Simulation summary

TaMo$_3$S$_7$Te (#8), ε$_{biax}$ = -1% in the (100) plane by vdW-DF-cx (remark: doubtful) -> density of states within about 0.4 eV of the Fermi level 0.274 states/eV per atom
Ti3CoSi8 (Pm-3m) by revPBE -> density of states within about 0.4 eV of the Fermi level 0.652 states/eV per atom
Ti$_4$Co$_7$Ge$_3$Si$_3$ (#160), (0001) biaxial strain, ε$_∥$ = -3%, ε$_⊥$ = 0 by GGA-PBEsol (remark: doubtful: the average over energy may be far from the value at the Fermi level itself, and can even change the other way) -> density of states within about 0.4 eV of the Fermi level 0.714 states/eV per atom
trigonal Zr4SSeTe6 (P3m1, no. 156), at the lattice parameters of Mo4SSeTe6 by rev-vdW-DF2 (remark: doubtful) -> density of states within about 0.4 eV of the Fermi level 0.887 states/eV per atom
Co2NiSi6 (Cmcm) by r²SCAN -> density of states within about 0.4 eV of the Fermi level 0.252 states/eV per atom
WNb2ReS8 (P-6m2, hexagonal) by PBE+D3(BJ) -> density of states within about 0.4 eV of the Fermi level 0.522 states/eV per atom
orthorhombic perovskite SrNbO$_3$, applied [010]–[100] shear of +3.6% by GGA-PBE -> density of states within about 0.4 eV of the Fermi level 0.271 states/eV per atom, energy relative to the unstrained cell 3.584 meV/atom, shear stress 2.394 GPa
Fe$_3$Ga$_3$N$_4$Cl$_4$ (#44) by GGA-PBE -> density of states within about 0.4 eV of the Fermi level 0.441 states/eV per atom, spin polarisation near the Fermi level -19.24 %, largest spin moment on one atom 3.272 μB
Co$_4$Hf$_4$Si$_7$ (#139), (001) biaxial strain, ε$_∥$ = +3%, ε$_⊥$ = 0 by GGA-PBE -> density of states within about 0.4 eV of the Fermi level 0.494 states/eV per atom, energy relative to the unstrained cell 33.67 meV/atom, mean in-plane stress, positive in tension 12.21 GPa
HfPb$_5$C$_3$Ge$_3$ (#156) by GGA-PBE -> density of states within about 0.4 eV of the Fermi level 0.479 states/eV per atom
TaNb$_2$Ru$_9$ (#123), -1.6% [110] uniaxial strain by optB88-vdW -> density of states within about 0.4 eV of the Fermi level 1.099 states/eV per atom
Ti2Ta3Nb3C4 (P3m1), -1.5% uniaxial strain along [0001], other dimensions held by optB88-vdW -> density of states within about 0.4 eV of the Fermi level 0.573 states/eV per atom, energy relative to the unstrained cell 3.808 meV/atom, uniaxial stress, positive in tension -6.416 GPa
Fe$_6$Co$_6$PtNi (#99), at 4 gigapascals by GGA-PBEsol -> density of states within about 0.4 eV of the Fermi level 0.912 states/eV per atom, spin polarisation near the Fermi level -60.45 %, largest spin moment on one atom 2.735 μB
CoNi$_2$B$_3$ (#38) by GGA-PBE -> density of states within about 0.4 eV of the Fermi level 0.408 states/eV per atom
Ta$_2$Co$_{12}$P$_7$ (#174) by GGA-PBEsol -> density of states within about 0.4 eV of the Fermi level 0.856 states/eV per atom, largest spin moment on one atom 0.498 μB
RuCoNi$_2$Si$_8$ (#10), ε$_{biax}$ = -4.5% in the (001) plane by GGA-PBE -> density of states within about 0.4 eV of the Fermi level 0.291 states/eV per atom, energy relative to the unstrained cell 44.87 meV/atom, mean in-plane stress, positive in tension -10.86 GPa
TiV$_4$Si$_3$ (#140) by r²SCAN -> density of states within about 0.4 eV of the Fermi level 0.767 states/eV per atom
RuV$_2$NbO$_8$ (#8), +0.75% [001] uniaxial strain by GGA-PBE -> density of states within about 0.4 eV of the Fermi level 0.331 states/eV per atom, spin polarisation near the Fermi level 50.52 %, largest spin moment on one atom 0.807 μB
Co2PtPd (Pmmm), spins ferromagnetic by GGA-PBE -> density of states within about 0.4 eV of the Fermi level 1.232 states/eV per atom, spin polarisation near the Fermi level -67.87 %, largest spin moment on one atom 1.912 μB
NbMo2N3 (P-6m2), +0.5% biaxial strain in the (10-10) plane by r²SCAN -> density of states within about 0.4 eV of the Fermi level 0.425 states/eV per atom, energy relative to the unstrained cell 0.980 meV/atom, mean in-plane stress, positive in tension 3.327 GPa
NiPdRh$_4$S$_8$ (#216), at 3 gigapascals by GGA-PBEsol -> density of states within about 0.4 eV of the Fermi level 0.594 states/eV per atom
LaEuP2O8 (I-4m2), +2% biaxial strain in the (110) plane by GGA-PBEsol -> density of states within about 0.4 eV of the Fermi level 0.724 states/eV per atom, spin polarisation near the Fermi level 91.92 %, largest spin moment on one atom 6.041 μB, energy relative to the unstrained cell 4.287 meV/atom, mean in-plane stress, positive in tension 2.718 GPa
Al$_4$B$_4$N$_7$As (#6) by r2SCAN+rVV10 -> density of states within about 0.4 eV of the Fermi level 0.049 states/eV per atom
Zr$_2$WMoS$_8$ (#156), -1.5% [1$\bar{1}$00] uniaxial strain by LDA (remark: doubtful) -> density of states within about 0.4 eV of the Fermi level 0.160 states/eV per atom
ZrCo$_6$Ge$_6$ (#191), (11$\bar{2}$0) biaxial strain, ε$_∥$ = +1.6%, ε$_⊥$ = 0 by r²SCAN -> density of states within about 0.4 eV of the Fermi level 0.598 states/eV per atom
NbW$_2$MoS$_8$ (#25), ε$_{biax}$ = +1% in the (010) plane by r2SCAN+rVV10 -> density of states within about 0.4 eV of the Fermi level 0.211 states/eV per atom
TaWO4 (P-421m), -1.5% uniaxial strain along [100] by r²SCAN -> density of states within about 0.4 eV of the Fermi level 0.336 states/eV per atom, energy relative to the unstrained cell 1.414 meV/atom, uniaxial stress, positive in tension -2.423 GPa
CoCu5Sn6 (R-3), -1.5% biaxial strain in the (0001) plane by RPBE -> density of states within about 0.4 eV of the Fermi level 0.433 states/eV per atom
WIr$_3$O$_8$ (#148) by GGA-PBE -> density of states within about 0.4 eV of the Fermi level 0.317 states/eV per atom
L10 PtMn by GGA-PBE -> density of states within about 0.4 eV of the Fermi level 0.558 states/eV per atom, largest spin moment on one atom 3.485 μB; vs experiment: ordered moment = 4.3 μB (tetragonal, for Mn, 290 K)
Ti$_2$VSnSe$_8$ (#164) by LDA -> density of states within about 0.4 eV of the Fermi level 0.494 states/eV per atom, largest spin moment on one atom 0.000 μB, spin polarisation near the Fermi level 22.98 %
Hf4SSe5Te2 (Pm), on the lattice of Mo4SSe5Te2 by GGA-PBE -> density of states within about 0.4 eV of the Fermi level 0.587 states/eV per atom